Si$_{2}$GeO$_{6}$ (C222, orthorhombic) by SevenNet-l3i5+D3(BJ) (machine-learned potential) → atomic volume 14.7 A^3/atom
PtNi$_{2}$Al$_{3}$ (Cmmm, orthorhombic) by PET-OMat-S (machine-learned potential) → formation energy per atom -0.74 eV/atom
rock-salt CdSe by GGA-PBE → cell parameter a 5.742 angstrom, ρ 6.713 g/cm3, avg. NN distance r$_{NN}$ 2.871 angstrom, average distance between Cd and its 6 nearest neighbours 2.871 angstrom [observed: CdSe (hexagonal, P63mc): density = 5.67 g/cm³]
CuPt-ordered Ga$_{0.5}$Al$_{0.5}$As, neutral antisite Ga on the As sublattice (Ga$_{\mathrm{As}}$) (next to 1 Al and 3 Ga), 64-atom cell, μ$_{i}$ = μ$_{i}$(pure element) by MACE-MPA-0 (machine-learned potential) → E$_{form}$ 1.55 eV